AM05 gives the (010) surface of Y2PdCuAl4 (Amm2) (6.4 Å film) a vacuum work function of 3.57 eV.

r2SCAN gives a neutral B interstitial in Zr6N2O (Pnnm) (36-atom cell, from the pure elements) a formation energy E_f of -0.66 eV.

TM gives a neutral missing Fe atom in FeCo₄Al₃ (P4/mmm) (32-atom cell) a density of electronic states g(E) within roughly 0.4 eV on either side of the Fermi level of 0.501 states/eV per atom, a spin polarization around the Fermi energy of -8.58 %, a M_tot per cell of 14.53 μB and a highest spin magnetic moment among all atomic sites of 2.799 μB.

r2SCAN predicts that a Mg atom occupying an Ag lattice site in WPt₆Ag (P4/mmm) (1 in 4) has an a-axis lattice constant of 3.974 Å, a cell length c of 7.797 Å, a ⟨dNN⟩ (dopant site, 12-fold coordination) of 2.806 Å and a ΔV/V (per-atom volumes) of -0.292 %.